At the PBE0-D3(BJ)/SMD//B3LYP-D4 level, the aqueous cleavage of the Ti-O bond of Ti(OH)3-OTi(OH)3 (a cluster model of TiO2) by HF (4 further explicit waters, etchant at 1 mol/L, a path on which the metal first binds the new group) (remark: this method missed its lab check; the metal has fewer neighbors than in many solids, so may react far more easily than its film; the metal may hold too few waters; ωB97M-V's barriers on metals are below measured ones; forms with a further bridge, which can be much lower, were left out) shows a Gibbs energy barrier at 25 °C (largest rise from the reactants or any minimum reached first) of 42.3 kJ/mol and a log10 of the Eyring rate per bond in s⁻¹ (25 °C, 1 mol/L of etchant) of 5.4.